First-principles data

compound; case; method; remark; reaction threshold energy from thermochemistry at 0 K [eV]
loss of Cl⁻ from ZrHCl on gas-phase electron attachment to leave neutral ZrH; -; CCSD(T)//ωB97X-D3(BJ); "not checked against measurements; a ground state's spin is unsure"; 1.78
the gas-phase dissociative ionization e⁻ + Al(iPr)Cl2 → AlCl2⁺ + iPr + 2 e⁻; -; r²SCAN-D4//ωB97X-D3(BJ); not checked against measurements; 10.74
gas-phase dissociative ionization e⁻ + Ru(allyl)2(CO) → Ru(allyl)2⁺ + CO + 2 e⁻; -; B2GP-PLYP-D3(BJ)//ωB97X-D3(BJ); not checked against measurements; 8.70
gas-phase dissociative ionization e⁻ + AlH(vinyl) → Al(vinyl) + H⁺ + 2 e⁻; -; PBE0-D3(BJ)//ωB97X-D3(BJ); not checked against measurements; 15.64
dissociative ionization of gas-phase B2Cl4 by electron impact to give BCl2BCl⁺ + Cl + 2e⁻; parent molecule: diboron tetrachloride; ωB97M-V//ωB97X-D3(BJ); not checked against measurements; 12.26
dissociative ionization of gas-phase CaI2 by electron impact to give CaI⁺ + I + 2e⁻; -; ωB97M-V//ωB97X-D3(BJ); not checked against measurements; 9.58
the gas-phase dissociative ionization e⁻ + EtC≡CEt → CH3CHCCCH2CH3⁺ + H + 2 e⁻; parent molecule: 3-hexyne; CCSD(T)//ωB97X-D3(BJ); -; 10.97
loss of H⁻ from HNiPr2 on gas-phase electron attachment to leave neutral (CH3)2CHNHC(CH3)2; parent molecule: diisopropylamine; ωB97M-V//ωB97X-D3(BJ); not checked against measurements; 3.01
gas-phase dissociative ionization e⁻ + SiCl(OMe)2 → Si(OMe)2 + Cl⁺ + 2 e⁻; -; r²SCAN-D4//ωB97X-D3(BJ); not checked against measurements; 16.07
the gas-phase dissociative ionization e⁻ + RhFCl → RhF + Cl⁺ + 2 e⁻; -; CCSD(T)//ωB97X-D3(BJ); not checked against measurements; 16.47
gas-phase dissociative ionization e⁻ + Ga(NHMe) → Ga⁺ + NHMe + 2 e⁻; -; PBE0-D3(BJ)//ωB97X-D3(BJ); not checked against measurements; 9.27
the gas-phase dissociative ionization e⁻ + CF3CH=CF2 → CF3CCF2⁺ (rearranged) + H + 2 e⁻; parent molecule: 1,1,3,3,3-pentafluoropropene; PBE0-D3(BJ)//ωB97X-D3(BJ); -; 12.52
Cl⁻ + N channel in DEA to gaseous NCl; -; B2GP-PLYP-D3(BJ)//ωB97X-D3(BJ); not checked against measurements; -0.86
electron-induced heterolytic cleavage FeO2 → FeO⁺ + O⁻ in the gas phase; -; CCSD(T)//ωB97X-D3(BJ); "not checked against measurements; some of this molecule's thresholds have a large triples correction; a ground state's spin is unsure"; 11.42
gas-phase ion-pair formation e⁻ + TeH(tBu) → TeH⁻ + tBu⁺ + e⁻; -; B2GP-PLYP-D3(BJ)//ωB97X-D3(BJ); not checked against measurements; 6.76
dissociative attachment of a free electron to AuI2 (gas phase, products AuI⁻ and I); -; PBE0-D3(BJ)//ωB97X-D3(BJ); not checked against measurements; -0.01
gas-phase dissociative electron attachment e⁻ + aniline → Ph⁻ + NH2; -; r²SCAN-D4//ωB97X-D3(BJ); not checked against measurements; 3.31
the gas-phase dissociative electron attachment e⁻ + CBr3 → CBr2⁻ + Br; -; r²SCAN-D4//ωB97X-D3(BJ); not checked against measurements; 0.38
the gas-phase dissociative ionization e⁻ + Ta(NEtMe)2 → Ta(NEtMe) + NEtMe⁺ (rearranged) + 2 e⁻; -; ωB97M-V//ωB97X-D3(BJ); not checked against measurements; 9.11
the gas-phase dissociative ionization e⁻ + PCl2 → PCl⁺ + Cl + 2 e⁻; -; CCSD(T)//ωB97X-D3(BJ); not checked against measurements; 12.40
the gas-phase dissociative electron attachment e⁻ + HfCpF2 → HfF2 + Cp⁻; -; CCSD(T)//ωB97X-D3(BJ); "not checked against measurements; the spin-orbit correction may lower a closed shell slightly too much"; 2.38
dissociative ionization of gas-phase COBr by electron impact to give CBr⁺ + O + 2e⁻; -; B2GP-PLYP-D3(BJ)//ωB97X-D3(BJ); not checked against measurements; 16.30
the gas-phase ion-pair formation e⁻ + AsOI → AsI⁺ + O⁻ + e⁻; -; CCSD(T)//ωB97X-D3(BJ); not checked against measurements; 12.02
dipolar dissociation (DD) channel e⁻ + TaCl2(OH) → [OH]⁻ + [TaCl2]⁺ + e⁻ (gas phase); -; CCSD(T)//ωB97X-D3(BJ); "not checked against measurements; a ground state's spin is unsure"; 11.48
the gas-phase dissociative ionization e⁻ + InH2I → InH2⁺ + I + 2 e⁻; -; r²SCAN-D4//ωB97X-D3(BJ); not checked against measurements; 9.83
dissociative attachment of a free electron to SiF2(OSiH3) (gas phase, products SiF(OSiH3)⁻ and F); -; ωB97M-V//ωB97X-D3(BJ); not checked against measurements; 4.20
the gas-phase dissociative ionization e⁻ + IrH → Ir + H⁺ + 2 e⁻; -; B2GP-PLYP-D3(BJ)//ωB97X-D3(BJ); "not checked against measurements; includes a large, rough spin-orbit shift"; 16.53
electron-induced heterolytic cleavage MoSCl → MoS⁺ + Cl⁻ in the gas phase; -; ωB97M-V//ωB97X-D3(BJ); not checked against measurements; 8.21
gas-phase dissociative electron attachment e⁻ + HNEt2 → NEt2 + H⁻; parent molecule: diethylamine; CCSD(T)//ωB97X-D3(BJ); not checked against measurements; 3.25
loss of F⁻ from GeHF on gas-phase electron attachment to leave neutral GeH; -; ωB97M-V//ωB97X-D3(BJ); not checked against measurements; 1.94
the gas-phase ion-pair formation e⁻ + InMe2(NSi2H6) → InMe2⁺ + NSi2H6⁻ + e⁻; -; CCSD(T)//ωB97X-D3(BJ); not checked against measurements; 6.64
gas-phase dissociative electron attachment e⁻ + Ru(cod)(CO)3 → Ru(cod)(CO)2⁻ + CO; cod: 1,5-cyclooctadiene; r²SCAN-D4//ωB97X-D3(BJ); not checked against measurements; 0.30